Calculated properties

* HfO2/SiO2 on a Si(110) substrate, Si dangling bond (backed by three Si, a centre of the Pb family) near the interface, interface 1 (SiO2 on the upper Si(110) face), 0.8 Å into the Si: DFT-r2SCAN (remark: one site in one model; shallow levels aren't counted) q(E_F = E_VBM), Si 0.00 e, charge state of lowest formation energy at the Si conduction band minimum -1 e
* O dangling bond on a single Si near the SiO2/Si(001) interface (model 3), a-SiO2 side of interface 1, d = 5.4 Å: HISS (remark: one site in one model; shallow levels aren't counted) q(E_F = E_VBM), Si 0.00 e, charge state of lowest formation energy at the Si conduction band minimum -1 e
* Si(001)/Si4O5N2 system, Si dangling bond (backed by three Si, a model of the Pb1 centre) near the interface, 1.1 Å on the silicon side of interface no. 2: DFT-HSE06 (remark: one site in one model; shallow levels aren't counted) q(E_F = E_VBM), Si 1 e, charge state of lowest formation energy at the Si conduction band minimum 0.00 e
* interstitial H near the interface of Si3N4 on Si(001), 1.6 Å into the Si from interface 2, bonded to 2 Si at charge +1, bonded to 1 Si at charge -1: DFT-HSE06 (remark: one site in one model; shallow levels aren't counted) q(E_F = E_VBM), Si 1 e, charge state of lowest formation energy at the Si conduction band minimum -1 e
* a Si dangling bond (backed by two Si and one O) near the interface of HfO2 on Si(001), 0.5 Å into the Si from interface 1, the upper (001) face of Si against HfO2: HISS (remark: one site in one model; shallow levels aren't counted) q(E_F = E_VBM), Si 1 e, charge state of lowest formation energy at the Si conduction band minimum -1 e